DFT results

## an isolated pair of neutral He and Pd atoms, lowest electronic state found, relative to the separate atoms
scalar-relativistic LDA results
remark: not checked against measurements
interaction energy ΔE_int at 0.07 Å: 10768.3 eV
interaction energy ΔE_int at 0.1 Å: 6254.7 eV
interaction energy ΔE_int at 0.125 Å: 4313.1 eV
interaction energy ΔE_int at 0.15 Å: 3125.0 eV
interaction energy ΔE_int at 0.2 Å: 1835.6 eV
interaction energy ΔE_int at 0.25 Å: 1191.4 eV

## pair of neutral Si and Te atoms in vacuum, lowest state found, referenced to the free atoms
scalar-relativistic CCSD(T) results
remark: not checked against measurements
interaction energy ΔE_int at 1.3 Å: 37.08 eV
interaction energy ΔE_int at 1.4 Å: 23.91 eV
interaction energy ΔE_int at 1.5 Å: 14.45 eV
interaction energy ΔE_int at 1.6 Å: 7.716 eV
interaction energy ΔE_int at 1.8 Å: -0.128 eV
interaction energy ΔE_int at 2 Å: -3.460 eV

## pair of neutral Ge and La atoms in vacuum, lowest state found, referenced to the free atoms
scalar-relativistic ωB97M-V results
remark: not checked against measurements
interaction energy ΔE_int at 0.7 Å: 844.6 eV
interaction energy ΔE_int at 0.8 Å: 507.8 eV
interaction energy ΔE_int at 0.9 Å: 312.8 eV
interaction energy ΔE_int at 1 Å: 201.3 eV
interaction energy ΔE_int at 1.1 Å: 133.9 eV
interaction energy ΔE_int at 1.2 Å: 90.30 eV

## an isolated pair of neutral H and P atoms, lowest electronic state found, relative to the separate atoms
scalar-relativistic r²SCAN results
remark: not checked against measurements
interaction energy ΔE_int at 0.05 Å: 3137.0 eV
interaction energy ΔE_int at 0.07 Å: 2019.5 eV
interaction energy ΔE_int at 0.1 Å: 1217.3 eV
interaction energy ΔE_int at 0.125 Å: 861.4 eV
interaction energy ΔE_int at 0.15 Å: 636.9 eV
interaction energy ΔE_int at 0.2 Å: 382.4 eV

## pair of neutral Cl and V atoms in vacuum, lowest state found, referenced to the free atoms
scalar-relativistic CCSD(T) results
remark: not checked against measurements
interaction energy ΔE_int at 0.6 Å: 495.3 eV
interaction energy ΔE_int at 0.7 Å: 304.9 eV
interaction energy ΔE_int at 0.8 Å: 183.3 eV
interaction energy ΔE_int at 0.9 Å: 111.0 eV
interaction energy ΔE_int at 1 Å: 69.82 eV
interaction energy ΔE_int at 1.1 Å: 46.22 eV

## pair of neutral Tc and I atoms in vacuum, lowest state found, referenced to the free atoms
scalar-relativistic PBE0 results
remark: not checked against measurements
interaction energy ΔE_int at 0.8 Å: 642.4 eV
interaction energy ΔE_int at 0.9 Å: 408.2 eV
interaction energy ΔE_int at 1 Å: 266.8 eV
interaction energy ΔE_int at 1.1 Å: 176.4 eV
interaction energy ΔE_int at 1.2 Å: 116.6 eV
interaction energy ΔE_int at 1.3 Å: 77.65 eV

## pair of neutral Al and Fe atoms in vacuum, lowest state found, referenced to the free atoms
scalar-relativistic MP2 results
remark: not checked against measurements
interaction energy ΔE_int at 0.15 Å: 11428.0 eV
interaction energy ΔE_int at 0.2 Å: 6528.0 eV
interaction energy ΔE_int at 0.25 Å: 4156.5 eV
interaction energy ΔE_int at 0.3 Å: 2761.9 eV
interaction energy ΔE_int at 0.35 Å: 1858.7 eV
interaction energy ΔE_int at 0.4 Å: 1291.1 eV

## an isolated pair of neutral Ca and Co atoms, lowest electronic state found, relative to the separate atoms
scalar-relativistic PBE0 results
remark: not checked against measurements
interaction energy ΔE_int at 1.1 Å: 35.29 eV
interaction energy ΔE_int at 1.2 Å: 20.83 eV
interaction energy ΔE_int at 1.3 Å: 11.99 eV
interaction energy ΔE_int at 1.4 Å: 6.815 eV
interaction energy ΔE_int at 1.5 Å: 3.966 eV
interaction energy ΔE_int at 1.6 Å: 2.511 eV

## pair of neutral Xe and Ba atoms in vacuum, lowest state found, referenced to the free atoms
scalar-relativistic Hartree-Fock results
remark: not checked against measurements
interaction energy ΔE_int at 0.35 Å: 10662.1 eV
interaction energy ΔE_int at 0.4 Å: 7394.5 eV
interaction energy ΔE_int at 0.45 Å: 5298.7 eV
interaction energy ΔE_int at 0.5 Å: 3862.8 eV
interaction energy ΔE_int at 0.6 Å: 2135.0 eV
interaction energy ΔE_int at 0.7 Å: 1312.7 eV

## pair of neutral As and Sr atoms in vacuum, lowest state found, referenced to the free atoms
scalar-relativistic Hartree-Fock results
remark: not checked against measurements
interaction energy ΔE_int at 0.7 Å: 625.8 eV
interaction energy ΔE_int at 0.8 Å: 380.2 eV
interaction energy ΔE_int at 0.9 Å: 245.3 eV
interaction energy ΔE_int at 1 Å: 164.1 eV
interaction energy ΔE_int at 1.1 Å: 111.4 eV
interaction energy ΔE_int at 1.2 Å: 75.84 eV

## pair of neutral He and Al atoms in vacuum, lowest state found, referenced to the free atoms
scalar-relativistic LDA results
remark: not checked against measurements
interaction energy ΔE_int at 0.25 Å: 429.2 eV
interaction energy ΔE_int at 0.3 Å: 300.9 eV
interaction energy ΔE_int at 0.35 Å: 223.3 eV
interaction energy ΔE_int at 0.4 Å: 172.3 eV
interaction energy ΔE_int at 0.45 Å: 135.0 eV
interaction energy ΔE_int at 0.5 Å: 106.1 eV

## pair of neutral C and Co atoms in vacuum, lowest state found, referenced to the free atoms
scalar-relativistic LDA results
remark: not checked against measurements
interaction energy ΔE_int at 1.4 Å: -6.160 eV

## an isolated pair of neutral Rb and Pd atoms, lowest electronic state found, relative to the separate atoms
scalar-relativistic LDA results
remark: not checked against measurements
interaction energy ΔE_int at 0.3 Å: 10214.6 eV
interaction energy ΔE_int at 0.35 Å: 6912.6 eV
interaction energy ΔE_int at 0.4 Å: 4911.3 eV
interaction energy ΔE_int at 0.45 Å: 3456.9 eV
interaction energy ΔE_int at 0.5 Å: 2480.7 eV
interaction energy ΔE_int at 0.6 Å: 1388.4 eV

## pair of neutral Fe and Ni atoms in vacuum, lowest state found, referenced to the free atoms
scalar-relativistic CCSD(T) results
remark: not checked against measurements; less sure, as one determinant describes the pair poorly
interaction energy ΔE_int at 0.5 Å: 1156.8 eV
interaction energy ΔE_int at 1.5 Å: 4.433 eV
interaction energy ΔE_int at 1.6 Å: 2.081 eV
interaction energy ΔE_int at 1.8 Å: 0.042 eV

## pair of neutral C and Cl atoms in vacuum, lowest state found, referenced to the free atoms
scalar-relativistic r²SCAN results
remark: not checked against measurements
interaction energy ΔE_int at 0.1 Å: 7736.4 eV
interaction energy ΔE_int at 0.125 Å: 5444.5 eV
interaction energy ΔE_int at 0.15 Å: 4037.1 eV
interaction energy ΔE_int at 0.2 Å: 2447.8 eV
interaction energy ΔE_int at 0.25 Å: 1584.5 eV
interaction energy ΔE_int at 0.3 Å: 1061.8 eV

## pair of neutral S and I atoms in vacuum, lowest state found, referenced to the free atoms
scalar-relativistic Hartree-Fock results
remark: not checked against measurements
interaction energy ΔE_int at 1.2 Å: 74.80 eV
interaction energy ΔE_int at 1.3 Å: 50.48 eV
interaction energy ΔE_int at 1.4 Å: 33.27 eV
interaction energy ΔE_int at 1.5 Å: 21.34 eV
interaction energy ΔE_int at 1.6 Å: 13.23 eV
interaction energy ΔE_int at 1.8 Å: 4.294 eV

## pair of neutral Si and Zr atoms in vacuum, lowest state found, referenced to the free atoms
scalar-relativistic PBE0 results
remark: not checked against measurements
interaction energy ΔE_int at 1.1 Å: 70.91 eV
interaction energy ΔE_int at 1.2 Å: 45.62 eV
interaction energy ΔE_int at 1.3 Å: 28.90 eV
interaction energy ΔE_int at 1.4 Å: 18.14 eV
interaction energy ΔE_int at 1.5 Å: 11.05 eV
interaction energy ΔE_int at 1.6 Å: 6.177 eV

## pair of neutral Cl and Rb atoms in vacuum, lowest state found, referenced to the free atoms
scalar-relativistic Hartree-Fock results
remark: not checked against measurements
interaction energy ΔE_int at 0.5 Å: 1228.5 eV
interaction energy ΔE_int at 0.6 Å: 700.3 eV
interaction energy ΔE_int at 0.7 Å: 439.1 eV
interaction energy ΔE_int at 0.8 Å: 291.3 eV
interaction energy ΔE_int at 0.9 Å: 197.6 eV
interaction energy ΔE_int at 1 Å: 134.0 eV

## pair of neutral Cl and Nb atoms in vacuum, lowest state found, referenced to the free atoms
scalar-relativistic CCSD(T) results
remark: not checked against measurements; less sure, as one determinant describes the pair poorly
interaction energy ΔE_int at 1.6 Å: 5.161 eV
interaction energy ΔE_int at 1.8 Å: -0.902 eV

## pair of neutral Rh and W atoms in vacuum, lowest state found, referenced to the free atoms
scalar-relativistic PBE0 results
remark: not checked against measurements; lacks spin-orbit coupling, which matters here
interaction energy ΔE_int at 1.1 Å: 135.9 eV
interaction energy ΔE_int at 1.2 Å: 80.89 eV
interaction energy ΔE_int at 1.3 Å: 47.11 eV
interaction energy ΔE_int at 1.4 Å: 26.34 eV
interaction energy ΔE_int at 1.5 Å: 13.68 eV
interaction energy ΔE_int at 1.6 Å: 6.085 eV

## pair of neutral Os and Pb atoms in vacuum, lowest state found, referenced to the free atoms
scalar-relativistic r²SCAN results
remark: not checked against measurements; lacks spin-orbit coupling, which matters here
interaction energy ΔE_int at 2 Å: 1.504 eV
interaction energy ΔE_int at 2.2 Å: -1.826 eV
interaction energy ΔE_int at 2.4 Å: -2.893 eV

## pair of neutral V and Hf atoms in vacuum, lowest state found, referenced to the free atoms
scalar-relativistic LDA results
remark: not checked against measurements; lacks spin-orbit coupling, which matters here
interaction energy ΔE_int at 1.6 Å: 0.294 eV
interaction energy ΔE_int at 1.8 Å: -3.247 eV
interaction energy ΔE_int at 2 Å: -3.920 eV

## an isolated pair of neutral Cr and Nb atoms, lowest electronic state found, relative to the separate atoms
scalar-relativistic CCSD(T) results
remark: not checked against measurements
interaction energy ΔE_int at 0.35 Å: 4470.1 eV
interaction energy ΔE_int at 0.4 Å: 3101.7 eV
interaction energy ΔE_int at 0.45 Å: 2228.1 eV
interaction energy ΔE_int at 0.5 Å: 1633.1 eV
interaction energy ΔE_int at 0.6 Å: 921.8 eV
interaction energy ΔE_int at 0.7 Å: 526.5 eV

## pair of neutral Co and Tc atoms in vacuum, lowest state found, referenced to the free atoms
scalar-relativistic LDA results
remark: not checked against measurements
interaction energy ΔE_int at 0.6 Å: 993.9 eV
interaction energy ΔE_int at 0.7 Å: 530.3 eV
interaction energy ΔE_int at 0.8 Å: 294.4 eV
interaction energy ΔE_int at 0.9 Å: 169.3 eV
interaction energy ΔE_int at 1 Å: 98.56 eV
interaction energy ΔE_int at 1.1 Å: 56.40 eV